{"formula": "Nb3Sn", "sg": "Pm-3n", "case": "on the lattice of Mo3Sn", "xc": "r2SCAN", "calculated E_gap [eV]": 0.0, "observed": "unstrained Nb3Sn (A15, Pm-3n): band gap = 0 eV (a metal, no gap)"}
{"formula": "cubic FeGaMn2", "case": "-3% biaxial strain in the (001) plane", "xc": "HSE12", "remark": "doubtful", "E_strained − E_unstrained [meV/atom]": 3.726, "direction-averaged in-plane stress σip (positive for tension) [GPa]": -0.835}
{"formula": "HgSSb4Sc4", "sg": "R3m", "xc": "mBEEF", "calculated E_gap [eV]": 0.9}
{"formula": "Be2CdS2Se", "sg": "Imm2", "case": "-0.8% uniaxial strain along [100]", "xc": "PBEsol", "E_strained − E_unstrained [meV/atom]": 0.389, "uniaxial stress σ (positive in tension) [GPa]": -0.875}